Ir2SnPb3 (Pn-3m), +3% shear strain between [001] and [110] / PET-OMAD-S+D3(BJ) (machine-learned potential) / lowest optical-branch frequency at the BZ center (negative for an imaginary mode): 47.68 cm-1
Sn3ZnO4 (Amm2), -1% biaxial strain in the (001) plane / rVV10 / lowest optical-branch frequency at the BZ center (negative for an imaginary mode): 67.61 cm-1
tetragonal Al₂CuSc (No. 123) / PBEsol / lowest optical-branch frequency at the BZ center (negative for an imaginary mode): 122.0 cm-1
C11b Pd₂Hf / PBEsol / lowest optical-branch frequency at the BZ center (negative for an imaginary mode): 136.6 cm-1
trigonal Ga₅In₃Se₅S₃ (No. 156), at 2 GPa / rVV10 / lowest optical-branch frequency at the BZ center (negative for an imaginary mode): 17.42 cm-1
hexagonal Ga₂Zr (No. 191), +1.5% shear strain between [0001] and [11-20] / PBEsol / lowest optical-branch frequency at the BZ center (negative for an imaginary mode): 17.76 cm-1
monoclinic BiScO₃ (No. 9), -1.5% biaxial strain in the (001) plane / PET-OMAD-S (machine-learned potential) / lowest optical-branch frequency at the BZ center (negative for an imaginary mode): 20.08 cm-1
Mo3S5Te (Cm) / rVV10 / lowest optical-branch frequency at the BZ center (negative for an imaginary mode): 131.9 cm-1
rhombohedral Ge₃SeS₅ (No. 146) / r²SCAN+D3(BJ) / lowest optical-branch frequency at the BZ center (negative for an imaginary mode): 103.3 cm-1
orthorhombic RhYC₂ (No. 38) / PET-MAD-S 1.6 (machine-learned potential) / lowest optical-branch frequency at the BZ center (negative for an imaginary mode): 167.3 cm-1
trigonal Al₄N₃P (No. 156), at 3 GPa / PET-OMAD-S (machine-learned potential) / lowest optical-branch frequency at the BZ center (negative for an imaginary mode): 116.4 cm-1
monoclinic AlAg₂ (No. 12) / PET-MAD-S 1.6 (machine-learned potential) / lowest optical-branch frequency at the BZ center (negative for an imaginary mode): 64.28 cm-1
hexagonal AlB₂ (No. 191) / LDA / lowest optical-branch frequency at the BZ center (negative for an imaginary mode): 303.3 cm-1
tetragonal Ru₅TaSi₄ (No. 123), at 2 GPa / PBEsol / lowest optical-branch frequency at the BZ center (negative for an imaginary mode): 43.47 cm-1
tetragonal Al₃ZnNi₄ (No. 123) / PBEsol / lowest optical-branch frequency at the BZ center (negative for an imaginary mode): 114.0 cm-1 / phonon-limited in-plane resistivity ρ_ab at 300 K: 6.553 μΩ-cm / ρ_ph(300 K) along c: 7.543 μΩ-cm / electron-phonon mass enhancement parameter λ: 0.258 / average distance an electron travels between collisions at 300 K: 15.23 nm
PtAg3 (Pm-3m), at 4 GPa / vdW-DF2 / lowest optical-branch frequency at the BZ center (negative for an imaginary mode): 95.37 cm-1